Calculated properties

According to PBEsol on HSE06 geometries, Ag on Ge's site in rutile GeO2 (P42/mnm) (charge 0, spin 1/2, about D2h symmetry, nucleus: Ge with 6 O at 1.86 to 1.92 Å, 2.92 Å from the atom with the most spin, mean of 2 alike) has a nuclear quadrupole coupling constant CQ of ⁷³Ge of -20.0 MHz and a ∫(ρ↑ − ρ↓) dV over the atom's Voronoi cell of 0.000 electrons.

According to PBEsol ΔSCF on r2SCAN geometries, a H interstitial neighboring P at the Si position in zircon-type O4SiZr (charge 0, atom: O with 1 P at 1.63 Å and 2 Zr at 2.13 to 2.19 Å, 1.6 Å from the defect) (remark: such values missed their lab check) has an O 1s core-electron binding energy shift (ΔCEBE) relative to the pristine lattice of 0.13 eV.